Relaxed structures from a DFT study of interstitial F at the C core of the Lomer edge dislocation in SiC (F-43m)

They can include metastable forms and reference structures, such as a clean host or a free molecule. Learned potentials proposed many of the starting structures, and made any amorphous part.

The defect in the dipole's cell (C280FSi280, charge -3), relaxed in r2SCAN:
561
Lattice="15.3561 -15.482 -1.5404 15.3562 15.482 1.5401 0 0 12.3218" pbc="T T T"
Si 15.321 -13.816 -0.002
C 16.975 -12.722 -0.002
C 13.923 -12.647 -0.004
Si 15.751 -9.395 -0.002
Si 18.832 -9.44 -0.002
Si 12.739 -9.32 -0.003
Si 9.727 -9.211 -0.003
C 20.43 -8.355 -0.003
C 14.276 -8.266 -0.003
C 17.314 -8.306 -0.002
C 8.185 -8.197 -0.003
C 11.269 -8.209 -0.003
Si 6.649 -5.163 -0.002
Si 9.727 -5.161 -0.003
Si 12.736 -5.07 -0.003
Si 15.733 -4.987 -0.001
Si 18.819 -4.95 -0.003
Si 21.967 -4.873 0.002
Si 25.111 -4.873 0
C 8.187 -4.178 -0.003
C 5.178 -4.059 -0.002
C 11.196 -4.059 -0.003
C 14.163 -3.908 -0.002
C 17.212 -3.863 -0.001
C 20.329 -3.8 -0.005
C 26.756 -3.796 -0.008
C 23.541 -3.688 0.006
Si 7.041 -1.037 -0.003
Si 9.339 -1.036 -0.004
Si 4.182 -0.674 -0.003
Si 12.198 -0.672 -0.003
Si 1.131 -0.579 -0.003
Si 15.245 -0.578 -0.002
Si 18.343 -0.512 0
Si 28.741 -0.511 -0.002
Si 21.52 -0.368 -0.005
Si 25.56 -0.367 -0.007
C 15.079 -14.901 1.537
Si 14.079 -11.562 1.538
Si 17.129 -11.628 1.538
C 18.762 -10.56 1.539
C 15.667 -10.488 1.538
C 12.678 -10.374 1.537
Si 8.186 -7.186 1.538
Si 11.273 -7.188 1.537
Si 14.289 -7.196 1.538
Si 17.327 -7.192 1.539
Si 20.434 -7.203 1.537
Si 23.54 -7.206 1.536
C 6.639 -6.178 1.538
C 9.733 -6.178 1.537
C 12.776 -6.12 1.537
C 15.786 -6.085 1.539
C 18.864 -6.078 1.539
C 21.982 -6.044 1.535
Si 8.189 -3.174 1.537
Si 5.252 -3.016 1.538
Si 11.127 -3.015 1.537
Si 14.039 -2.822 1.538
Si 17.084 -2.76 1.54
Si 20.224 -2.669 1.531
Si 26.857 -2.665 1.527
C 6.772 -2.049 1.537
C 9.603 -2.049 1.537
C 3.934 -1.757 1.538
C 12.443 -1.757 1.537
C 15.455 -1.669 1.538
C 18.534 -1.611 1.539
C 28.553 -1.607 1.537
C 21.683 -1.483 1.5
C 25.401 -1.48 1.496
Si 6.242 1.44 1.537
Si 10.142 1.435 1.535
Si 3.055 1.602 1.538
Si 13.324 1.596 1.535
Si 16.408 1.658 1.538
Si 19.425 1.755 1.541
Si 27.656 1.761 1.54
Si 22.248 2.086 1.539
Si 24.831 2.089 1.538
C 8.181 2.412 1.536
C 4.783 2.656 1.539
C 11.59 2.659 1.533
C 14.753 2.762 1.535
C 17.803 2.835 1.536
C 20.692 3.049 1.536
C 26.389 3.051 1.535
C 23.54 3.327 1.532
Si 6.622 5.948 1.537
Si 9.749 5.946 1.535
Si 12.895 6.039 1.534
Si 15.975 6.083 1.536
Si 18.987 6.158 1.538
Si 21.998 6.27 1.538
C 8.185 7.11 1.535
C 11.296 7.13 1.534
C 14.413 7.179 1.535
C 17.45 7.217 1.537
C 20.457 7.273 1.538
Si 18.995 10.409 1.538
Si 12.908 10.531 1.534
Si 15.998 10.493 1.537
C 14.519 11.623 1.537
C 17.568 11.576 1.537
Si 23.534 -2.504 1.59
Si 15.321 -13.816 3.077
C 16.975 -12.722 3.078
C 13.923 -12.647 3.079
Si 15.751 -9.395 3.079
Si 18.832 -9.44 3.079
Si 12.739 -9.32 3.078
Si 9.727 -9.211 3.078
C 20.43 -8.354 3.079
C 14.276 -8.266 3.078
C 17.314 -8.306 3.079
C 8.185 -8.197 3.078
C 11.269 -8.209 3.078
Si 6.649 -5.163 3.078
Si 9.726 -5.162 3.077
Si 12.736 -5.07 3.078
Si 15.732 -4.987 3.079
Si 18.821 -4.946 3.08
Si 21.968 -4.892 3.079
Si 25.11 -4.891 3.077
C 8.187 -4.178 3.077
C 5.179 -4.06 3.078
C 11.195 -4.059 3.077
C 14.162 -3.908 3.078
C 17.21 -3.862 3.079
C 20.331 -3.792 3.08
C 23.54 -3.762 3.078
C 26.754 -3.788 3.077
F 23.548 -1.283 3.079
Si 7.041 -1.037 3.078
Si 9.338 -1.036 3.077
Si 4.184 -0.673 3.078
Si 12.196 -0.671 3.077
Si 1.134 -0.579 3.078
Si 15.241 -0.577 3.078
Si 18.341 -0.51 3.08
Si 28.741 -0.51 3.077
Si 21.543 -0.376 3.079
Si 25.527 -0.38 3.078
C 5.901 0.379 3.078
C 10.479 0.377 3.075
C 2.806 0.518 3.079
C 13.574 0.517 3.075
C 16.656 0.578 3.077
C 19.742 0.682 3.079
C 27.346 0.686 3.077
C 22.708 1.098 3.079
C 24.374 1.099 3.078
Si 8.184 3.585 3.076
Si 4.911 3.766 3.079
Si 11.461 3.767 3.075
Si 14.598 3.854 3.076
Si 17.646 3.918 3.078
Si 20.601 4.094 3.079
Si 26.479 4.097 3.078
Si 23.54 4.283 3.079
C 6.595 4.785 3.078
C 9.774 4.784 3.075
C 12.965 4.924 3.074
C 16.06 4.995 3.076
C 19.048 5.107 3.078
C 22.009 5.267 3.079
C 25.072 5.268 3.078
Si 11.29 8.28 3.074
Si 14.4 8.29 3.076
Si 17.44 8.284 3.077
Si 20.456 8.292 3.078
C 9.745 9.44 3.074
C 12.864 9.407 3.076
C 15.943 9.4 3.077
C 18.952 9.363 3.078
Si 14.646 12.726 3.078
Si 17.695 12.662 3.078
C 16.278 13.815 3.078
C 15.076 -14.901 4.618
Si 14.078 -11.562 4.618
Si 17.128 -11.629 4.619
C 18.762 -10.56 4.62
C 15.667 -10.488 4.619
C 12.678 -10.374 4.619
Si 8.186 -7.185 4.618
Si 11.273 -7.188 4.618
Si 14.289 -7.196 4.619
Si 17.327 -7.192 4.62
Si 20.434 -7.203 4.621
Si 23.539 -7.205 4.619
C 6.639 -6.178 4.618
C 9.733 -6.178 4.618
C 12.776 -6.12 4.618
C 15.786 -6.084 4.62
C 18.864 -6.078 4.62
C 21.981 -6.044 4.622
Si 8.189 -3.173 4.618
Si 5.252 -3.016 4.618
Si 11.127 -3.015 4.617
Si 14.039 -2.822 4.619
Si 17.084 -2.76 4.62
Si 20.222 -2.668 4.629
Si 26.857 -2.665 4.627
Si 23.535 -2.504 4.567
C 6.773 -2.049 4.618
C 9.603 -2.049 4.617
C 3.934 -1.757 4.618
C 12.443 -1.757 4.617
C 15.455 -1.669 4.618
C 18.534 -1.61 4.62
C 28.553 -1.607 4.618
Si 6.242 1.44 4.618
Si 10.143 1.435 4.616
Si 3.055 1.602 4.619
Si 13.323 1.596 4.616
Si 16.408 1.658 4.618
Si 19.424 1.755 4.617
Si 27.656 1.761 4.615
Si 22.248 2.086 4.619
Si 24.831 2.089 4.618
C 8.181 2.413 4.616
C 4.783 2.656 4.62
C 11.59 2.659 4.614
C 14.753 2.762 4.616
C 17.803 2.835 4.618
C 20.691 3.049 4.622
C 26.389 3.051 4.62
C 23.54 3.327 4.625
Si 6.622 5.949 4.618
Si 9.749 5.946 4.616
Si 12.895 6.039 4.615
Si 15.975 6.083 4.617
Si 18.987 6.158 4.619
Si 21.998 6.27 4.619
C 8.185 7.111 4.617
C 11.295 7.13 4.616
C 14.413 7.179 4.616
C 17.45 7.217 4.618
C 20.457 7.273 4.619
Si 18.996 10.409 4.618
Si 12.906 10.535 4.617
Si 15.999 10.493 4.617
C 14.522 11.623 4.617
C 17.57 11.576 4.618
C 21.683 -1.482 4.659
C 25.402 -1.479 4.659
C 23.54 -3.688 6.149
Si 15.319 -13.817 6.158
C 16.973 -12.723 6.159
C 13.921 -12.648 6.16
Si 15.751 -9.395 6.159
Si 18.831 -9.44 6.16
Si 12.738 -9.319 6.159
Si 9.727 -9.209 6.159
C 20.429 -8.355 6.16
C 14.276 -8.265 6.159
C 17.314 -8.306 6.16
C 8.185 -8.196 6.159
C 11.269 -8.208 6.159
Si 6.648 -5.162 6.158
Si 9.727 -5.161 6.158
Si 12.736 -5.07 6.158
Si 15.733 -4.987 6.16
Si 18.818 -4.95 6.162
Si 21.967 -4.873 6.156
Si 25.111 -4.872 6.154
C 8.187 -4.178 6.158
C 5.178 -4.059 6.159
C 11.196 -4.059 6.158
C 14.163 -3.908 6.159
C 17.212 -3.863 6.16
C 20.328 -3.799 6.164
C 26.756 -3.796 6.161
Si 7.041 -1.037 6.158
Si 9.339 -1.036 6.157
Si 4.182 -0.673 6.158
Si 12.198 -0.672 6.157
Si 1.131 -0.579 6.158
Si 15.244 -0.577 6.158
Si 18.342 -0.512 6.159
Si 28.74 -0.512 6.157
Si 21.519 -0.368 6.163
Si 25.56 -0.367 6.162
C 5.9 0.378 6.159
C 10.48 0.377 6.156
C 2.804 0.517 6.159
C 13.576 0.516 6.156
C 16.659 0.578 6.158
C 19.746 0.68 6.164
C 27.342 0.685 6.163
C 22.718 1.061 6.156
C 24.366 1.063 6.156
Si 8.184 3.585 6.157
Si 4.91 3.765 6.16
Si 11.461 3.767 6.155
Si 14.598 3.854 6.156
Si 17.647 3.918 6.158
Si 20.601 4.096 6.16
Si 26.479 4.098 6.159
Si 23.54 4.286 6.162
C 6.595 4.785 6.159
C 9.774 4.784 6.156
C 12.965 4.924 6.155
C 16.06 4.996 6.157
C 19.048 5.108 6.16
C 22.008 5.269 6.161
C 25.073 5.269 6.161
Si 11.29 8.28 6.158
Si 14.4 8.29 6.156
Si 17.44 8.285 6.158
Si 20.456 8.293 6.159
C 9.745 9.44 6.161
C 12.864 9.407 6.157
C 15.943 9.4 6.158
C 18.952 9.363 6.159
Si 14.646 12.726 6.157
Si 17.695 12.662 6.158
C 16.278 13.815 6.158
C 15.071 -14.903 7.698
Si 14.078 -11.562 7.699
Si 17.128 -11.629 7.699
C 18.761 -10.561 7.7
C 15.666 -10.488 7.699
C 12.676 -10.375 7.698
Si 8.186 -7.184 7.699
Si 11.273 -7.187 7.698
Si 14.29 -7.196 7.699
Si 17.327 -7.193 7.701
Si 20.435 -7.201 7.7
Si 23.539 -7.203 7.698
C 6.639 -6.177 7.699
C 9.733 -6.177 7.698
C 12.777 -6.119 7.699
C 15.787 -6.084 7.7
C 18.864 -6.079 7.702
C 21.986 -6.036 7.699
Si 8.189 -3.173 7.698
Si 5.251 -3.015 7.699
Si 11.128 -3.015 7.698
Si 14.044 -2.822 7.699
Si 17.095 -2.761 7.7
Si 20.251 -2.671 7.7
Si 26.828 -2.668 7.697
Si 23.535 -2.542 7.688
C 6.772 -2.049 7.698
C 9.604 -2.049 7.698
C 3.931 -1.758 7.698
C 12.446 -1.758 7.698
C 15.463 -1.67 7.698
C 18.555 -1.612 7.7
C 28.532 -1.609 7.697
C 21.762 -1.48 7.703
C 25.321 -1.478 7.702
Si 6.241 1.44 7.699
Si 10.143 1.434 7.696
Si 3.054 1.601 7.699
Si 13.325 1.595 7.696
Si 16.41 1.657 7.698
Si 19.426 1.754 7.7
Si 27.655 1.762 7.699
Si 22.249 2.076 7.697
Si 24.83 2.079 7.696
C 8.181 2.412 7.697
C 4.782 2.656 7.7
C 11.591 2.659 7.694
C 14.755 2.762 7.696
C 17.805 2.834 7.699
C 20.695 3.045 7.7
C 26.385 3.047 7.699
C 23.54 3.318 7.699
Si 6.622 5.948 7.699
Si 9.748 5.946 7.697
Si 12.895 6.039 7.696
Si 15.975 6.083 7.697
Si 18.987 6.159 7.7
Si 21.998 6.272 7.7
C 8.185 7.11 7.699
C 11.295 7.13 7.698
C 14.413 7.179 7.697
C 17.45 7.218 7.699
C 20.457 7.274 7.7
Si 18.995 10.41 7.699
Si 12.908 10.531 7.699
Si 15.997 10.493 7.698
C 14.519 11.623 7.698
C 17.568 11.576 7.698
Si 15.319 -13.817 9.238
C 16.973 -12.723 9.239
C 13.921 -12.648 9.237
Si 15.751 -9.395 9.239
Si 18.832 -9.44 9.24
Si 12.738 -9.319 9.238
Si 9.727 -9.209 9.238
C 20.431 -8.353 9.239
C 14.276 -8.266 9.239
C 17.314 -8.307 9.24
C 8.185 -8.196 9.238
C 11.269 -8.208 9.238
Si 6.648 -5.162 9.239
Si 9.727 -5.161 9.239
Si 12.737 -5.069 9.239
Si 15.734 -4.986 9.24
Si 18.821 -4.948 9.241
Si 21.964 -4.879 9.24
Si 25.114 -4.879 9.238
C 8.187 -4.177 9.239
C 5.177 -4.059 9.239
C 11.196 -4.059 9.238
C 14.165 -3.908 9.239
C 17.216 -3.862 9.24
C 20.337 -3.794 9.24
C 26.748 -3.791 9.238
C 23.541 -3.69 9.239
Si 7.041 -1.037 9.238
Si 9.339 -1.036 9.238
Si 4.181 -0.674 9.239
Si 12.2 -0.672 9.238
Si 1.128 -0.58 9.238
Si 15.248 -0.578 9.239
Si 18.35 -0.515 9.24
Si 28.733 -0.514 9.238
Si 21.544 -0.371 9.24
Si 25.534 -0.371 9.239
C 5.899 0.378 9.239
C 10.481 0.376 9.236
C 2.802 0.517 9.239
C 13.579 0.516 9.236
C 16.664 0.576 9.238
C 19.757 0.674 9.239
C 27.332 0.678 9.238
C 22.722 1.066 9.24
C 24.362 1.067 9.239
Si 8.184 3.584 9.238
Si 4.91 3.765 9.24
Si 11.461 3.766 9.236
Si 14.599 3.854 9.236
Si 17.647 3.918 9.238
Si 20.603 4.094 9.24
Si 26.477 4.097 9.238
Si 23.54 4.281 9.239
C 6.595 4.785 9.239
C 9.775 4.784 9.237
C 12.965 4.924 9.236
C 16.06 4.995 9.237
C 19.05 5.107 9.239
C 22.01 5.267 9.24
C 25.071 5.267 9.239
Si 11.288 8.282 9.237
Si 14.4 8.289 9.238
Si 17.439 8.285 9.239
Si 20.455 8.294 9.239
C 9.741 9.448 9.237
C 12.864 9.406 9.239
C 15.942 9.4 9.238
C 18.952 9.364 9.239
Si 14.634 12.725 9.237
Si 17.691 12.662 9.238
C 16.27 13.814 9.238
C 15.076 -14.901 10.779
Si 14.078 -11.562 10.779
Si 17.128 -11.629 10.779
C 18.762 -10.561 10.78
C 15.667 -10.488 10.779
C 12.678 -10.374 10.778
Si 8.186 -7.185 10.779
Si 11.273 -7.188 10.779
Si 14.289 -7.196 10.779
Si 17.327 -7.193 10.78
Si 20.435 -7.201 10.78
Si 23.54 -7.203 10.779
C 6.639 -6.178 10.779
C 9.733 -6.178 10.779
C 12.777 -6.119 10.779
C 15.787 -6.084 10.78
C 18.864 -6.079 10.779
C 21.986 -6.036 10.78
Si 8.189 -3.173 10.779
Si 5.251 -3.015 10.779
Si 11.128 -3.015 10.778
Si 14.044 -2.822 10.78
Si 17.096 -2.761 10.782
Si 20.251 -2.672 10.782
Si 26.828 -2.668 10.779
Si 23.536 -2.542 10.79
C 6.772 -2.049 10.779
C 9.604 -2.049 10.778
C 3.931 -1.758 10.779
C 12.446 -1.758 10.778
C 15.463 -1.67 10.779
C 18.555 -1.612 10.781
C 28.532 -1.609 10.779
C 21.763 -1.48 10.777
C 25.321 -1.478 10.775
Si 6.241 1.44 10.779
Si 10.144 1.434 10.777
Si 3.054 1.601 10.779
Si 13.325 1.595 10.777
Si 16.41 1.657 10.779
Si 19.426 1.754 10.779
Si 27.655 1.762 10.778
Si 22.249 2.076 10.783
Si 24.83 2.079 10.782
C 8.181 2.412 10.777
C 4.782 2.656 10.78
C 11.591 2.659 10.775
C 14.755 2.761 10.776
C 17.805 2.833 10.777
C 20.695 3.045 10.78
C 26.385 3.047 10.778
C 23.54 3.318 10.78
Si 6.622 5.949 10.779
Si 9.748 5.946 10.777
Si 12.895 6.039 10.776
Si 15.976 6.083 10.777
Si 18.987 6.159 10.779
Si 21.998 6.272 10.779
C 8.185 7.112 10.778
C 11.294 7.131 10.777
C 14.413 7.178 10.777
C 17.45 7.217 10.778
C 20.457 7.274 10.779
Si 18.994 10.41 10.779
Si 12.906 10.533 10.778
Si 15.996 10.493 10.778
C 14.516 11.623 10.778
C 17.567 11.576 10.779
C 5.9 0.378 12.32
C 10.48 0.377 12.317
C 2.804 0.517 12.32
C 13.576 0.516 12.317
C 16.66 0.578 12.318
C 19.747 0.68 12.316
C 27.342 0.684 12.314
C 22.718 1.061 12.323
C 24.366 1.063 12.322
Si 8.184 3.584 12.318
Si 4.911 3.765 12.32
Si 11.461 3.766 12.316
Si 14.598 3.854 12.317
Si 17.647 3.918 12.318
Si 20.602 4.096 12.319
Si 26.479 4.098 12.318
Si 23.54 4.286 12.317
C 6.595 4.785 12.319
C 9.775 4.784 12.316
C 12.965 4.924 12.315
C 16.06 4.995 12.317
C 19.048 5.108 12.319
C 22.008 5.269 12.318
C 25.073 5.269 12.317
Si 11.289 8.281 12.317
Si 14.4 8.289 12.317
Si 17.439 8.285 12.319
Si 20.456 8.293 12.319
C 9.741 9.448 12.319
C 12.864 9.406 12.316
C 15.942 9.4 12.318
C 18.952 9.363 12.319
Si 14.634 12.725 12.319
Si 17.691 12.662 12.319
C 16.27 13.814 12.319
